First-principles data

Within one-shot HSE06 on r²SCAN+rVV10 orbitals and geometries, a free-standing fluorite-type CeO2 (Fm-3m) nanosheet with (111) faces and 5 cation layers (with 3 NH3 taken up on each face per 51 Å² cell) (remark: not checked against measurements; some molecules are loosely bound and turn easily; sensitive to the arrangement of H) is found to have an ionisation energy change ΔIE from the bare film (bulk band-edge reference, two-face average) of -1.43 eV.
Within r²SCAN+rVV10, a slab model of the tetragonal ZrO2 (112) surface (P42/nmc, free-standing, 8 cation layers) (indexed on a 3.6 × 3.6 × 5.2 Å cell, with 5 H2O taken up on each face per 37 Å² cell) (remark: not checked against measurements; the bare film is only metastable; it may have no barrier to the lower form; some molecules are loosely bound and turn easily; sensitive to the arrangement of H; only metastable) is found to have an ionisation energy change ΔIE from the bare film (bulk band-edge reference, two-face average) of -1.08 eV.
a free-standing (101) film of 8 cation layers cut from polar orthorhombic (Pca21) HfO2 (polar axis c, with 4 H2O taken up on each face per 36 Å² cell) was studied in one-shot HSE06 on r²SCAN+rVV10 orbitals and geometries (remark: not checked against measurements; the bare film is only metastable; it may have no barrier to the lower form; some molecules are loosely bound and turn easily; sensitive to the arrangement of H; only metastable), where its ionisation energy change ΔIE from the bare film (bulk band-edge reference, two-face average) equals -0.61 eV.
a free-standing (011) slab of polar orthorhombic (Pca21) Hf0.5Zr0.5O2 with 8 cation layers (polar axis c, Hf and Zr in alternate planes, with 1 NH3 taken up on each face per 37 Å² cell) was studied in one-shot HSE06 on r²SCAN+rVV10 orbitals and geometries (remark: not checked against measurements; the bare film is only metastable; it may have no barrier to the lower form; sensitive to the arrangement of H; only metastable), where its ionisation energy change ΔIE from the bare film (bulk band-edge reference, two-face average) equals 0.33 eV.